Simulation summary

HSE06//r²SCAN+rVV10 gives the removal of one surface atom as GeF4(g) on GeO2(110) (rutile, initially clean) + 5.6 HF(ads) per nm² (cell area 1.07 nm²) (remark: not checked against measurements; an upper bound; sensitive to the slab's thickness) a ΔE_removal at the most favorable site found, with any ligands drawn from the surface of 3.98 eV.

RPBE//rev-vdW-DF2 gives the surface reaction CC(O)O_ads → CO2_ads + C_ads over Pt(111) an activation barrier relative to the adsorbed reactant of 0.25 eV.

HISS gives a pair made of a carbon substitutional and an interstitial chromium atom in silicon (net magnetization 5 μB (q = +1), 4 μB (q = 0), metastable geometry for q = 0) (remark: the pair isn't bound at some charges; a lower electronic state isn't ruled out; such values missed their lab check) a vertical electron photoionization energy of the defect in charge state 0 of 0.08 eV and a photon energy of vertical emission on hole capture at charge 0, if radiative of 1.34 eV.

ωB97M-V/SMD//B3LYP-D4 gives the second activated complex formed as HF splits the germanium–oxygen bond of Ge(OH)3-OGe(OH)3 (a cluster mimicking GeO2) in aqueous solution (2 further explicit waters, etchant at 1 mol/L, associative path; at this point: H transfer) a Ge-O WBO (bond to leaving group) of 0.47, an IAO charge on the central Ge atom of 1.77 e and an IAO-derived partial atomic charge on the O being displaced of -0.87 e.

HSE06-D3(BJ)//r²SCAN+rVV10 predicts that the reaction Fe* + 3 F* + 2 HCl(g) → Fe vacancy + FeFCl2(g) + 2 HF(g) at a top Fe atom (originally bonded to 5 F) on (01-12) FeF3 at the fivefold site (cell area 1.33 nm²) (remark: r2SCAN+rVV10 missed its lab check on which materials etch) has an overall reaction energy per removed atom of 3.69 eV.

r²SCAN ΔSCF on HSE06 geometries gives a Si atom (bonded to 1 O at 1.68 Å, 2 Si at 2.39 to 2.48 Å and 1 Ge at 2.47 Å; 1.3 Å from the defect's centre; 0.3 Å into the Si0.5Ge0.5 from the Si0.5Ge0.5/SiO2 interface at the channel's upper face) at an O vacancy (charge 0; 0.1 Å into the amorphous SiO2 from the Si0.5Ge0.5/SiO2 interface at the channel's upper face) in a stack of Si0.5Ge0.5(001) channel strained to Si with HfO2/SiO2 as gate dielectric (remark: atoms' shifts narrowly missed their lab check; one small model of the interface; the alloy is an ordered stand-in; the frozen core made Si's shifts 12% too large in test molecules) a ΔE_B(Si 2p) with respect to the mean E_B inside the Si0.5Ge0.5 without the defect of 1.28 eV.

PBEsol on r²SCAN geometries gives Nb at an Zr site in a-Ru50Zr50 (arithmetic mean over sites) (remark: not checked against measurements; a learned potential made the glass; only 1 site gave a value) a substitutional defect formation energy (bulk Nb and bulk Zr reservoirs) of 0.71 eV.

HSE06 gives a pair made of a magnesium-on-silicon substitution and an interstitial sodium atom in low quartz (silica) (charge 0, spin 1/2, about C1 symmetry, nucleus: O with 1 Si at 1.64 Å, 1 Mg at 1.97 Å and 1 Na at 2.46 Å, with the most spin) a ¹⁷O principal hyperfine coupling constant (smallest in magnitude) of 25.6 MHz, a principal component of A(¹⁷O) with the second-largest magnitude of 26.5 MHz, a largest-magnitude principal value of the ¹⁷O hyperfine tensor of -224 MHz and a core spin-polarisation contribution to A_iso(¹⁷O) of 70.0 MHz.